Simulation summary

DFT-HSE06 run on gallium nitride (GaN), aluminum interstitial migration, path: the lowest for long-range travel within one plane, charge +3 (remark: not checked against measurements) finished: migration barrier = 1.31 eV, migration volume (positive if pressure raises the barrier) = 6.7 Å³, slope of the migration barrier with tensile biaxial strain in the (001) plane = -40 meV/%, slope of the migration barrier with tensile strain under uniaxial stress along [100] (minimum over orientations) = -29 meV/%, slope of the migration barrier with tensile strain under uniaxial stress along [100] (maximum over orientations) = 18 meV/%
PBEsol on r²SCAN geometries run on substitutional Ru on the Zr site in amorphous ZrB2, mean over sites (remark: not checked against measurements; a learned potential made the glass; sites were chosen for an easy hop of the host's atom) finished: binding energy to a neighbouring Zr vacancy (positive if they attract) = 0.11 eV, barrier to hop into a neighbouring Zr vacancy = 1.92 eV, activation energy of the vacancy hop relative to Zr's own (barrier difference less binding) = 0.41 eV
DD-r²SCAN run on m-HfO2, vacancy on the hafnium sublattice, in its lowest form at each charge (remark: a doubtful state; not checked against measurements) finished: relaxation volume (charge -4, Fermi level at the valence band top) = 11.5 Å³, relaxation volume (charge -4, Fermi level at the conduction band bottom) = 6.5 Å³, slope of the formation energy with tensile biaxial strain in the (001) plane (charge -4, Fermi level at the valence band top) = -271 meV/%, slope of the formation energy with tensile strain under uniaxial stress along [100] (charge -4, Fermi level at the valence band top) = -213 meV/%
HSE06 on r²SCAN geometries run on cubic hafnium nitride (HfN) (Fm-3m, #225), silver diffusion by exchange with a vacancy, on Hf's site, paired with a vacancy of Hf (remark: not checked against measurements; a hybrid on so coarse a k-mesh is unreliable in a metal; activation energies built on it missed their lab check) finished: migration barrier (in all three dimensions) = 3.78 eV